With GGA-PBE, we obtain for Lu4YON4 in I4/m a ΔEf of -2.0 eV atom⁻¹.

With r²SCAN, we obtain for YThN2 in R-3m a ΔEf of -1.8 eV atom⁻¹.

Calculations on LaLuMg2 in Fm-3m with r²SCAN yield a ΔEf of -0.1 eV atom⁻¹.

With r²SCAN, we obtain for Th2ZnAs2O2 in P-4m2 a ΔEf of -2.4 eV atom⁻¹.

When Ca3Al2Si3O12 (Ia-3d) is measured, the formation enthalpy is -6638.3 kJ/mol (grossular, 298 K). With r2SCAN+rVV10, we obtain for Ca3Al2Si3O12 in Ia-3d a ΔEf of -3.4 eV atom⁻¹.

With r²SCAN, we obtain for Mn3SnC in Pm-3m a ΔEf of -0.1 eV atom⁻¹.

With r²SCAN, we obtain for Sr2Mg(BO3)2 in C2/m a ΔEf of -3.0 eV atom⁻¹.

With r²SCAN, we obtain for CoPt4CuAl2 in I4/mmm a ΔEf of -0.7 eV atom⁻¹.

Calculations on CaB2C2 in I4/mcm with r2SCAN+rVV10 yield a ΔEf of -0.4 eV atom⁻¹.

Calculations on BaScGe in P4/nmm with GGA-PBE yield a ΔEf of -0.6 eV atom⁻¹.

Calculations on α-In(IO3)3 with HSE06+D3 yield a ΔEf of -0.5 eV atom⁻¹.

With r²SCAN, we obtain for YNb3N6 in Cm a ΔEf of -1.2 eV atom⁻¹.

With r²SCAN, we obtain for B4AsP3 in P-43m a ΔEf of -0.4 eV atom⁻¹.

Calculations on Y3Al4C5 in P3m1 with r²SCAN yield a ΔEf of -0.3 eV atom⁻¹.

With r²SCAN, we obtain for VCoNi2 in Cmcm a ΔEf of -0.2 eV atom⁻¹.

With r²SCAN, we obtain for LuAlCO in R-3m a ΔEf of -1.9 eV atom⁻¹.

Calculations on Cs2ZnH4 in Pnma with r²SCAN yield a ΔEf of -0.3 eV atom⁻¹.

With r²SCAN, we obtain for KNa3WO5 in P-1 a ΔEf of -2.1 eV atom⁻¹.

Calculations on Pd4PtSnP in P4/mmm with r²SCAN yield a ΔEf of -0.5 eV atom⁻¹.

With r²SCAN, we obtain for Cd3O2Cl2 in P21/c a ΔEf of -1.3 eV atom⁻¹.

With vdW-DF3-opt2, we obtain for KAs4O6Cl in Fmm2 a ΔEf of -1.3 eV atom⁻¹.

Calculations on CaPd6Bi in I4/mmm with r²SCAN yield a ΔEf of -0.4 eV atom⁻¹.

With r2SCAN+rVV10, we obtain for Ag2PbO2 in C2/c a ΔEf of -0.6 eV atom⁻¹.

With r²SCAN, we obtain for CaAgSF in Ibam a ΔEf of -2.2 eV atom⁻¹.

Calculations on NaErMgCl6 in Cc with r2SCAN+rVV10 yield a ΔEf of -2.4 eV atom⁻¹.

Calculations on Ti2CuSb3 in P-4m2 with r²SCAN yield a ΔEf of -0.3 eV atom⁻¹.

With r2SCAN+U, we obtain for BaGd2NiO5 in Immm a ΔEf of -3.1 eV atom⁻¹.

With r²SCAN, we obtain for Sr2AlH4I3 in P21 a ΔEf of -1.0 eV atom⁻¹.

With r²SCAN, we obtain for Li4Cr2O5 in C2/m a ΔEf of -2.3 eV atom⁻¹.

With r2SCAN+rVV10, we obtain for TlAlTe2 in I4/mcm a ΔEf of -0.6 eV atom⁻¹.

With r²SCAN, we obtain for BaCu5S4 in Imm2 a ΔEf of -0.7 eV atom⁻¹.

Calculations on Ca2PN3 in Cmce with r²SCAN yield a ΔEf of -1.3 eV atom⁻¹.